{"compound": "monoclinic HfSnS3O", "space_group": "Cm", "method": "PBE", "formation energy per atom [eV/atom]": -1.21}
{"compound": "trigonal Zn3SSe2", "space_group": "P3m1", "method": "PET-OMAD-S (machine-learned potential)", "formation energy per atom [eV/atom]": -0.72}
{"compound": "triclinic ordered SnSe1.25S0.75", "space_group": "P1", "method": "LDA", "formation energy per atom [eV/atom]": -0.28}
{"compound": "monoclinic ordered Si0.5Sn0.5", "space_group": "Cm", "method": "PET-OMat-S (machine-learned potential)", "formation energy per atom [eV/atom]": 0.15}
{"compound": "2H-tin disulfide", "space_group": "P-3m1", "method": "PBE+D3(BJ)", "formation energy per atom [eV/atom]": -0.56, "expt.": "formation enthalpy -153.6 kJ/mol, or -0.5307 eV/atom (298 K)"}
{"compound": "rhombohedral InGaO3 (indium gallium oxide)", "space_group": "R3c", "method": "PBEsol", "formation energy per atom [eV/atom]": -1.79}
{"compound": "1T-SnSe2", "space_group": "P-3m1", "method": "optB88-vdW", "formation energy per atom [eV/atom]": -0.35, "expt.": "formation enthalpy -124.7 kJ/mol (298 K)"}
{"compound": "In4SiGe3O14", "space_group": "R-3m", "method": "PBE+D3(BJ)", "remark": "doubtful: it includes the strain energy of another functional's geometry", "formation energy per atom [eV/atom]": -1.83}
{"compound": "Hf2ZrTaSe8", "space_group": "C2/m", "system": "sheet, 1 layer", "method": "PBE+D3(BJ)", "formation energy per atom [eV/atom]": -1.07}
{"compound": "CsCl-type RuSi", "space_group": "Pm-3m", "method": "PET-OMAD-S (machine-learned potential)", "formation energy per atom [eV/atom]": -0.72, "expt.": "RuSi (phase not stated): formation enthalpy -67 kJ/mol, or -0.347 eV/atom (298 K)"}
{"compound": "Sr2SbVO6", "space_group": "Pm", "method": "PBE", "formation energy per atom [eV/atom]": -2.31}
{"compound": "titanium dioxide(B)", "method": "LDA", "remark": "doubtful: it includes the strain energy of another functional's geometry", "formation energy per atom [eV/atom]": -3.37, "expt.": "TiO2 (phase not stated): formation enthalpy -909 kJ/mol (298 K)"}
{"compound": "orthorhombic ordered Ga0.5Al0.5", "space_group": "Aem2", "method": "LDA", "formation energy per atom [eV/atom]": 0.06}
{"compound": "monoclinic CaMg7O2F12", "space_group": "Pm", "method": "SevenNet-0 (machine-learned potential)", "formation energy per atom [eV/atom]": -3.33}
{"compound": "CuPt-type In0.5Al0.5P", "method": "LAK", "remark": "doubtful: it includes the strain energy of another functional's geometry", "formation energy per atom [eV/atom]": -0.58}
{"compound": "orthorhombic intermetallic ZrTa", "space_group": "Cmmm", "method": "PBE", "remark": "doubtful: it includes the strain energy of another functional's geometry", "formation energy per atom [eV/atom]": 0.17}
{"compound": "monoclinic Ba3CdInSb4 (barium cadmium indium antimonide)", "space_group": "Cm", "method": "SevenNet-0 (machine-learned potential)", "formation energy per atom [eV/atom]": -0.81}
{"compound": "trigonal CuZnS2 (copper zinc sulfide)", "space_group": "P3m1", "method": "PBEsol", "formation energy per atom [eV/atom]": -0.48}
{"compound": "orthorhombic intermetallic MnFe2Co", "space_group": "Imma", "method": "PBEsol", "formation energy per atom [eV/atom]": 0.05}
{"compound": "CuInSe2", "space_group": "Pmn21", "method": "PBE+D3(BJ)", "remark": "doubtful: it includes the strain energy of another functional's geometry", "formation energy per atom [eV/atom]": -0.33, "expt.": "CuInSe2 (I-42d): formation enthalpy -0.52 eV/atom"}
{"compound": "hexagonal intermetallic LaAgCu", "space_group": "P-6m2", "method": "PBE", "formation energy per atom [eV/atom]": -0.24}
{"compound": "orthorhombic PtNiGeSi", "space_group": "Pmn21", "method": "PBE", "formation energy per atom [eV/atom]": -0.48}
{"compound": "Ta2GaC MAX phase", "method": "PET-OMat-S (machine-learned potential)", "formation energy per atom [eV/atom]": -0.55}
{"compound": "Hf2SSe2Te", "space_group": "P3m1", "method": "r2SCAN+D3(BJ)-ATM", "formation energy per atom [eV/atom]": -1.48}
{"compound": "Al3BN4", "space_group": "P-6m2", "method": "SCAN", "remark": "doubtful: it includes the strain energy of another functional's geometry", "formation energy per atom [eV/atom]": -0.81}
{"compound": "monoclinic ordered H2Mg0.5Zn0.5O2", "space_group": "C2/m", "method": "r2SCAN", "remark": "doubtful: it includes the strain energy of another functional's geometry", "formation energy per atom [eV/atom]": -1.58}
{"compound": "orthorhombic boron nitride", "space_group": "Fmm2", "system": "sheet, 1L", "method": "PET-MAD-S 1.6 (machine-learned potential)", "remark": "doubtful: it includes the strain energy of another functional's geometry", "formation energy per atom [eV/atom]": -1.40}
{"compound": "orthorhombic NbWO4 (niobium tungsten oxide)", "space_group": "Cmmm", "method": "LDA", "remark": "doubtful: it includes the strain energy of another functional's geometry", "formation energy per atom [eV/atom]": -2.63}
{"compound": "Ga6Te3SeS2", "system": "sheet", "method": "PBEsol", "formation energy per atom [eV/atom]": -0.41}
{"compound": "rhombohedral GeSb2Se2Te2", "space_group": "R3m", "system": "sheet, 1L", "method": "rev-vdW-DF2", "formation energy per atom [eV/atom]": -0.12}
{"compound": "monoclinic ordered SnS0.5Se1.5", "space_group": "Pc", "system": "sheet, 1L", "method": "optB88-vdW", "remark": "doubtful: it includes the strain energy of another functional's geometry", "formation energy per atom [eV/atom]": -0.29}
{"compound": "AgReO4", "space_group": "I41/a", "method": "BLYP", "remark": "doubtful: it includes the strain energy of another functional's geometry", "formation energy per atom [eV/atom]": -1.40, "expt.": "formation enthalpy -736.38 kJ/mol"}